crystal & symmetry & case & theory & remark & formation energy [eV] \\
\hline
MoTa$_{3}$As$_{4}$P$_{4}$ & Cm & $\mathrm{V_{As}}^{0}$ center (site 2 of 4), 36-atom supercell, referenced to the pure elements & SCAN+rVV10 & doubtful: it includes the strain energy of another functional's geometry & 1.66 \\